First-principles data

OH-terminated amorphous SiO$_2$ (4.1 OH nm⁻²), band of the Si-O stretch of OH bonded to Si (mixed with the motion of the slab's own bonds; the higher in wavenumber of 2 such; 2 modes per cell) at the reacting site after the step O-H* + SiMe3(NMe2) → O-SiMe2(NMe2)* + CH4, supercell cross-section 1.5 nm²
functional: r2SCAN+rVV10
remark: such values missed their lab check in r2SCAN+rVV10; one small patch, and a learned potential made the glass; noisy force constants; the product may have lower forms
minimum harmonic wavenumber among the band's modes: 983 cm⁻¹
ν̃_harm of the band's highest-wavenumber component: 1009 cm⁻¹
harmonic wavenumber for polarization perpendicular to the surface: 1005 cm⁻¹
harmonic vibrational frequency (E ∥ surface): 983 cm⁻¹

Cl-terminated Si(001)-(2×1), band of the antisymmetric Si-Cl stretch of Cl bonded to Si (2 modes per cell) at the reacting site after the step SiCl2(g) + Cl* → SiCl3* (at a surface Ge atom next to Si), supercell cross-section 2.4 nm²
functional: r2SCAN+rVV10
remark: the product may have lower forms
minimum harmonic wavenumber among the band's modes: 581 cm⁻¹
ν̃_harm of the band's highest-wavenumber component: 593 cm⁻¹
harmonic wavenumber for polarization perpendicular to the surface: 581 cm⁻¹
harmonic vibrational frequency (E ∥ surface): 589 cm⁻¹